First-principles data

LuOBr (P4/nmm, no. 129); r2SCAN+rVV10; Lu phonon band center: 132 cm⁻¹; O phonon band center: 482 cm⁻¹; Br phonon band center: 101 cm⁻¹
CaGeSeO6 (P-31c, no. 163), at 600 K; r2SCAN meta-GGA; frequency at 50% cumulative lattice thermal conductivity: 97 cm⁻¹; frequency at 90% cumulative lattice thermal conductivity: 237 cm⁻¹
scheelite-type SmAsO4, at 300 K; r2SCAN meta-GGA; median mean free path Λ of thermal energy carriers: 47 nm; median speed of heat-carrying phonons: 3.1 km/s; median lifetime of the phonons responsible for heat conduction: 11 ps
PuBr3-type NdBr3; r2SCAN+rVV10 (remark: 4f levels left out); convex hull distance ΔE_hull: 0.0 meV atom⁻¹; D_calc: 5.35 g cm⁻³; vs experiment: density = 5.3 g/cm³
CuGa2AsTe2 (I-4m2, no. 119), holes; HSE06+SOC; absolute Seebeck coefficient S(T = 600 K) at doping level N = 1e+18 cm⁻³: 510 uV/K; absolute Seebeck coefficient S(T = 600 K) at doping level N = 1e+19 cm⁻³: 321 uV/K; absolute Seebeck coefficient S(T = 600 K) at doping level N = 1e+20 cm⁻³: 162 uV/K; absolute Seebeck coefficient S(T = 600 K) at doping level N = 1e+21 cm⁻³: 66 uV/K
YFeW2O8 (P-1, no. 2); r2SCAN+U; mean on-site interatomic force constant (IFC) for Y: 229 N/m; mean on-site interatomic force constant (IFC) for Fe: 125 N/m; mean on-site interatomic force constant (IFC) for W: 656 N/m; mean on-site interatomic force constant (IFC) for O: 237 N/m
RbGa3 (I-4m2, no. 119), at 300 K; r2SCAN meta-GGA; cutoff frequency for 50% of the phonon heat transport in 100 nm grains: 43 cm⁻¹; cutoff frequency for 90% of the phonon heat transport in 100 nm grains: 94 cm⁻¹
Al2GeO5 (Cmcm); r2SCAN meta-GGA; root-mean-square displacement of Al along one axis at 298 K: 0.061 Å; root-mean-square displacement of Ge along one axis at 298 K: 0.055 Å; root-mean-square displacement of O along one axis at 298 K: 0.072 Å